Simulation summary

When SnGa₁₄InO₂₄ (space group P1) is calculated with r2SCANh, the atomic volume is 10.9 Å³ per atom.
When Y12Co35AgB24 (space group Cmmm) is calculated with DFT-r2SCAN, the atomic volume is 10.9 Å³ per atom.
When CrAgO₄ (space group Pnma) is calculated with r2SCAN+U, the atomic volume is 14.1 Å³ per atom.
When Hf2ZnGeSb2 (space group P-4m2) is calculated with DFT-r2SCAN, the atomic volume is 21.0 Å³ per atom.
When Ir3Pd13Sb16 (space group P-3m1) is calculated with DFT-r2SCAN, the atomic volume is 20.4 Å³ per atom.
We ran HSE06+D3 on Cu2AuPS4 (space group I-42m) and found that its atomic volume is 17.7 Å³ per atom.
When Co₃SbAs₂ (space group Pnma) is calculated with r2SCAN+rVV10, the atomic volume is 14.2 Å³ per atom.
We ran DFT-r2SCAN on Ba2LaZr3AsO8 (space group P4/nmm) and found that its atomic volume is 16.4 Å³ per atom.
We ran r2SCAN+D4 on LiVO₄H₂ (space group P2₁) and found that its atomic volume is 10.4 Å³ per atom.
We ran DFT-r2SCAN on GaBe₂Si₂N₅ (space group Cc) and found that its atomic volume is 8.9 Å³ per atom.
We ran r2SCAN+rVV10 on RbAsS₆ (space group Pc) (spin-restricted) and found that its atomic volume is 27.8 Å³ per atom.
We ran DFT-r2SCAN on Cd₂NiTi₅ (space group P4mm) and found that its atomic volume is 17.0 Å³ per atom.
When Y2Bi12GeRuO24 (space group R-3) is calculated with DFT-r2SCAN, the atomic volume is 16.4 Å³ per atom.
We ran r2SCAN+rVV10 on LiMgCd4Zn5InS12 (space group P2/m) and found that its atomic volume is 22.0 Å³ per atom.
We ran DFT-r2SCAN on KTl7U2O10 (space group Cm) and found that its atomic volume is 19.4 Å³ per atom.
When ZnAg₁₅SiP₁₅N₃₂ (space group I4̄) is calculated with r2SCANh, the atomic volume is 10.9 Å³ per atom.
We ran r2SCAN+rVV10 on Bi₃SbS₆ (space group Pmc2₁) and found that its atomic volume is 24.9 Å³ per atom.
When Sc₇NiS₆ (space group R3̄) is calculated with DFT-r2SCAN, the atomic volume is 17.8 Å³ per atom.
When Sr7Ag7CuHg(AsO4)8 (space group P1) is calculated with r2SCANh, the atomic volume is 14.8 Å³ per atom.
We ran DFT-HSE06 on SrHgCd2GeS6 (space group Cc) and found that its atomic volume is 26.0 Å³ per atom.
When Li2Au3 (space group P4132) is calculated with DFT-r2SCAN, the atomic volume is 15.6 Å³ per atom.
We ran r2SCANh on Ga12Sn5SiO30 (space group Amm2) and found that its atomic volume is 11.6 Å³ per atom.
We ran r2SCAN+rVV10 on MoNbInO₇ (space group P2₁/m) and found that its atomic volume is 12.5 Å³ per atom.
We ran r2SCANh on ReNb₇Ta₇IrO₄₀ (space group P1) and found that its atomic volume is 17.6 Å³ per atom.